Computed values

formula, space group, system, functional, remark, result
SnSi5, C2/m, -, PET-OMat-S (machine-learned potential), -, formation enthalpy 0.08 eV per atom
tetragonal Cd4GeS3Te2, I4mm, -, TPSS, -, N(E) within ~0.2 eV of E_F 0.124 states/eV per atom
orthorhombic Nb2S5, Pmm2, -, GGA-PBEsol, -, formation enthalpy -0.62 eV per atom
Hf3TiS8, P-4m2, -, GGA-PBE, -, volume per atom 20.0 Å3/atom
delta2-MoN, -, "+2.25% strain along [0001], no Poisson relaxation", LDA, doubtful, E_strain 12.72 meV per atom
WMoS4, -, "sheet, on the lattice of WMoSe4", GGA-PBEsol, -, electron affinity χ 4.66 eV
WTe2, -, 2D slab, r²SCAN, -, mean 2D Young's modulus 92.15 N/m
tetragonal ScP2S4I, P4/mmm, -, r²SCAN, -, lattice constant a 4.430 Å; lattice parameter c 9.996 Å; mass density 3.064 g cm⁻³; mean NN distance 2.422 Å